crystal	symmetry	system	method	result
Zr2ScMgN	#123	at the lattice parameters of MgScTi2N	HSE06	density of states within about 0.2 eV of the Fermi energy 0.304 states/eV per atom
TiAg2	P6/mmm	-	PBEsol	density of states within about 0.2 eV of the Fermi energy 0.826 states/eV per atom; average Fermi velocity 3.886 10⁵ m/s; Voigt–Reuss–Hill shear modulus 42.96 GPa; Hill Young's modulus E_H 116.1 GPa; C11 215.3 GPa; C12 119.0 GPa
PtLa2	#140	at the lattice parameters of La2Ni	r2SCAN+rVV10	density of states within about 0.2 eV of the Fermi energy 0.987 states/eV per atom
Au3PtSr2	#166	-	LDA	density of states within about 0.2 eV of the Fermi energy 0.503 states/eV per atom
Co2FeSn	P4/mmm	-	r2SCAN+rVV10	density of states within about 0.2 eV of the Fermi energy 0.237 states/eV per atom; average Fermi velocity 6.673 10⁵ m/s; spin polarization near E_F 21.61 %; largest atomic spin magnetic moment 3.165 Bohr magnetons
ordered W0.5Mo0.5Si0.5Ge1.5	#8	+0.5% [100] uniaxial strain	BEEF-vdW	density of states within about 0.2 eV of the Fermi energy 0.195 states/eV per atom
CaRh4P3	P4/mmm	-	r2SCAN	density of states within about 0.2 eV of the Fermi energy 0.343 states/eV per atom
TaW6	R-3m	-	LDA+SOC	density of states within about 0.2 eV of the Fermi energy 0.392 states/eV per atom